Compound & Symmetry & Case & Method & Remark & Result \\
\hline
lone N atom on free-standing monolayer h-BN with one B vacancy whose 3 bordering atoms are exchanged for O & - & at the landing position & HSE06-D3(BJ) on r2SCAN+rVV10 geometries & - & total magnetic moment μ$_{tot}$ (spin contribution) 3 μB; calculated band gap at Γ for a periodic sheet of 71 atoms 4.23 eV \\
zero-bias MIM junction of FE HfO$_{2}$(001) (Pca2_1) with Mo(110) on both sides & - & 8 cation planes thick, bcc Mo strained to fit the film, abrupt single-domain model, polarization counted from cubic fluorite, with 1/2 O removed and 1/2 N added for each outermost cation at its top interface, polarized toward the top interface, at the interface that the polarization points toward & r2SCAN+rVV10 & not checked against measurements; the film reconstructed here & number of contacts per unit area between film Hf and electrode Mo atoms 30.6 per nm²; d$_{min}$(Hf_film–Mo_electrode) 2.76 angstrom; interatomic distance averaged over Hf(film)···Mo(electrode) contacts 3.21 angstrom \\
CH$_{2}$OH on the (110) surface of molybdenum precovered with 8.0 oxygen atoms per nm² & - & lateral cell area: 1.12 nm² & rev-vdW-DF2 & - & Bader net charge Q$_{ads}$ -0.36 e; adsorption-induced work function shift Δφ -0.59 eV; maximum harmonic vibrational wavenumber of the adsorbate 3627 cm-1 \\
gaseous Rh(SiH3)(CO) & - & name: carbonyl(silyl)rhodium & binary-encounter-Bethe (BEB) theory on G0W0 levels//ωB97X-D3(BJ) & not checked against measurements & total electron-impact ionization cross section at 8 eV 0.00193 Å²; total electron-impact ionization cross section at 10 eV 0.558 Å²; total electron-impact ionization cross section at 12 eV 1.60 Å²; total electron-impact ionization cross section at 15 eV 3.61 Å²; total electron-impact ionization cross section at 20 eV 6.88 Å²; total electron-impact ionization cross section at 30 eV 11.2 Å² \\
hydroxylated hexagonal La2O3(0001), with 10.0 OH per nm² & - & band of the O-H stretch of OH bonded to three La (7 modes per cell), 1.2 nm² cell & GGA-PBEsol & not checked against measurements; one of several forms of this termination; rough, from few k-points & total in-plane IR intensity per cell (both components added) 46 km/mol \\
Si(110) slab with the remaining surface sites capped by H atoms & - & reaction Ga(CH3)2* + H* → GaCH3* + CH4(g) (elimination from an adsorbed fragment; the group's CH3 leaves with the other site's H, and its Ga atom bonds to that site) at two bonded surface atoms (Si-Ga(CH3)2 and Si-H), lateral cell size 1.25 nm² & r2SCAN+rVV10 & - & TS bond length of the new C-H bond 1.44 angstrom; TS bond length of the new Ga-Si bond 2.83 angstrom; saddle-point distance R(Ga···C) of the bond broken in the reaction 2.21 angstrom; saddle-point distance R(Si···H) of the bond broken in the reaction 1.94 angstrom; TS imaginary frequency (lower bound) 1275 cm-1 \\
SiH2Cl adsorbed on Si-terminated CoSi2(111) precovered with 0.7 iPr-dad per nm² & - & 1.49 nm² cell, iPr-dad: 1,4-diisopropyl-1,4-diazabutadiene & optB88-vdW//rev-vdW-DF2 & the same calculation in rev-vdW-DF2 missed its lab check on clean surfaces; the clean surface's cell may differ in width & adsorption energy difference from the bare surface (positive if weaker) -0.18 eV \\
OH-covered amorphous HfO$_{2}$ (6.7 nm⁻²) whose OH was then replaced by Br at 3.3 nm⁻² & - & recoil ejection of Br from the surface, 1.19 nm² slab at 0 K, Br launched along the outward normal from 2.00 Å below the top atom, 2 bonds to substrate Hf & r2SCAN molecular dynamics & not checked against measurements; it probably comes clear as an ion, and the cost of making it neutral is counted; a learned potential made the glass & minimum recoil energy for ejection 6.19 eV; threshold recoil energy / frozen-atom removal energy 1.19 \\
RuSi & Pm-3m, #221 & cobalt impurity atoms dissolved, chemical potentials bounded by the elemental phases or spontaneous vacancy formation, competing compounds not considered & RPBE on r2SCAN geometries & the same calculation in r2SCAN missed its lab check; a structure wasn't relaxed in its final electronic state; may not be converged with the cell's size; this route is in doubt & equilibrium activation energy for diffusion by the Si vacancy mechanism, relative to its most stable site (Ru-rich limit) 3.28 eV; Si-rich equilibrium activation enthalpy of diffusion via V_Si, with its most stable site as the zero of energy 4.70 eV \\
zircon-type HfSiO$_{4}$ & - & H$_\text{i}$–Ti$_\text{Hf}$ center, charge state 0, C1 symmetry & RPBE at r2SCAN's lattice & - & hydrogen–oxygen bond distance in the defect center 0.993 angstrom; H···A distance (A = nearest acceptor faced by the defect H, here O) 1.993 angstrom \\
MoF$_{6}$(ads) on Mo$_{3}$Si(110) with Si termination and a precoverage of 8.9 Si/nm² & - & lateral cell area: 1.35 nm² & r2SCAN+rVV10//rev-vdW-DF2 & the same calculation in rev-vdW-DF2 missed its lab check on clean surfaces & adsorption energy (negative values indicate binding) -2.38 eV; adsorption energy difference from the bare surface (positive if weaker) 0.20 eV \\
hydroxylated bixbyite In$_{2}$O$_{3}$(111) with 3.4×10¹⁴ cm⁻² bridging OH groups & - & reaction O-H* + Ta(NMe2)5 → O-Ta(NMe2)4* + HNMe2 (first ligand exchange), lateral cell area of 1.78 nm² & rev-vdW-DF2//r2SCAN+rVV10 & r2SCAN+rVV10 missed its lab check on barriers; a barrierless path may exist; charge probably enters the slab's conduction band, so it's sensitive to the k-mesh and method; the path ends above the lowest product, and the step's own rise may be far lower & effective energy barrier including the desorption step (largest climb from any state to any later state) 0.56 eV \\